Relaxed structures from a DFT study of interstitial Al in Bi3SbTe6 (R-3m)

They can include metastable forms and reference structures, such as a clean host or a free molecule. Learned potentials proposed many of the starting structures, and made any amorphous part.

A periodic cell (AlBi18Sb6Te36, charge +3), relaxed in r2SCAN+rVV10:
61
Lattice="-4.3691 -2.5225 -10.4233 8.7383 5.045 -10.4233 0 -15.1351 0" pbc="T T T"
Sb 4.333 -7.55 -18.755
Bi 4.446 -0.076 -18.848
Te 2.072 -13.937 -17.194
Te 4.343 -10.022 -17.069
Te 2.245 -6.309 -17.099
Te 4.38 -2.54 -17.052
Te 4.391 2.537 -14.277
Te 2.245 -8.808 -14.21
Te 6.511 -8.772 -14.202
Te 0.012 -5.064 -14.219
Te 4.343 -5.096 -14.174
Te 6.602 -1.218 -14.208
Te -0.022 -12.751 -14.124
Te 2.054 -1.211 -14.124
Bi 2.273 -11.343 -12.472
Bi 0.04 -7.602 -12.488
Sb 4.373 -7.528 -12.519
Bi 6.545 -3.732 -12.489
Bi 4.42 0.074 -12.471
Bi 6.595 3.808 -12.528
Bi -2.24 -11.353 -12.417
Bi -2.156 -3.888 -12.425
Bi 2.155 -3.831 -12.417
Sb -0.029 -0.016 -12.166
Te 4.375 -10.086 -10.467
Te 6.561 1.264 -10.466
Te -2.19 -13.876 -10.383
Te 0.016 -10.118 -10.425
Te -2.173 -6.324 -10.424
Te 2.185 -6.306 -10.425
Te 6.543 -6.287 -10.425
Te -0.005 -2.526 -10.381
Te 4.355 -2.494 -10.425
Te 2.185 1.262 -10.425
Sb 4.399 2.539 -8.683
Bi -0.049 -12.686 -8.379
Bi -2.174 -8.879 -8.36
Bi 2.216 -8.782 -8.433
Bi 6.526 -8.723 -8.424
Bi 4.33 -5.01 -8.361
Bi 2.098 -1.268 -8.378
Bi 6.61 -1.258 -8.432
Sb -0.002 -5.083 -8.329
Bi -2.225 -1.284 -8.321
Te 2.316 -11.4 -6.725
Te 0.029 -7.515 -6.677
Te 4.392 0.139 -6.724
Te -2.231 -11.394 -6.642
Te 4.358 -7.548 -6.629
Te -2.141 -3.839 -6.648
Te 2.126 -3.803 -6.64
Te -0.02 -0.013 -6.573
Al 4.37 2.524 -5.213
Te -0.01 -10.071 -3.797
Te 2.125 -6.303 -3.751
Te 0.027 -2.589 -3.779
Te 2.299 1.326 -3.655
Sb 0.038 -5.061 -2.094
Bi -0.075 -12.537 -2.002
Te 0.001 -7.567 -0.001
Te 0.001 0.001 -0.001

A periodic cell (AlBi18Sb6Te36, charge +1), relaxed in r2SCAN+rVV10:
61
Lattice="-4.3691 -2.5225 -10.4233 8.7383 5.045 -10.4233 0 -15.1351 0" pbc="T T T"
Bi 4.43 -0.06 -18.84
Sb 4.312 -7.559 -18.747
Te 2.113 -13.911 -17.229
Te 4.342 -10.022 -17.062
Te 2.206 -6.312 -17.028
Te 4.351 -2.543 -17.019
Te 0.029 -5.039 -14.253
Te 4.383 2.532 -14.277
Te 2.259 -8.803 -14.221
Te 6.511 -8.767 -14.21
Te 4.363 -5.063 -14.244
Te 6.615 -1.211 -14.221
Te -0.063 -12.764 -14.056
Te 2.022 -1.238 -14.053
Bi 2.234 -11.341 -12.475
Bi 6.566 -11.342 -12.508
Bi 0.042 -7.571 -12.524
Sb 4.392 -7.512 -12.525
Bi 6.571 -3.747 -12.524
Bi 4.405 0.038 -12.474
Bi -2.227 -11.303 -12.412
Bi -2.161 -3.868 -12.431
Bi 2.207 -3.845 -12.412
Sb -0.052 -0.029 -12.136
Te 4.374 -10.034 -10.519
Te 6.605 1.242 -10.519
Te 0.012 -10.111 -10.425
Te -2.164 -6.341 -10.424
Te 2.185 -6.306 -10.425
Te 6.535 -6.269 -10.426
Te 4.359 -2.5 -10.425
Te 2.185 1.262 -10.425
Te -2.234 -13.853 -10.33
Te -0.003 -2.577 -10.33
Sb 4.422 2.552 -8.713
Bi -0.035 -12.65 -8.375
Bi 2.164 -8.767 -8.437
Bi 6.532 -8.744 -8.419
Bi 2.137 -1.271 -8.375
Bi 6.597 -1.309 -8.436
Bi -2.201 -8.865 -8.325
Sb -0.021 -5.099 -8.324
Bi 4.329 -5.04 -8.326
Bi -2.195 -1.27 -8.343
Te 2.348 -11.374 -6.795
Te 4.433 0.153 -6.792
Te -2.244 -11.4 -6.627
Te 4.342 -7.571 -6.598
Te 0.007 -7.548 -6.606
Te -2.14 -3.844 -6.639
Te 2.112 -3.809 -6.628
Te -0.013 -0.009 -6.572
Al 4.37 2.524 -5.213
Te 0.019 -10.067 -3.83
Te 2.164 -6.3 -3.819
Te 0.029 -2.59 -3.788
Te 2.257 1.3 -3.621
Sb 0.059 -5.052 -2.101
Bi -0.06 -12.552 -2.01
Te 0 -7.567 -0.001
Te 0.001 0 -0.002
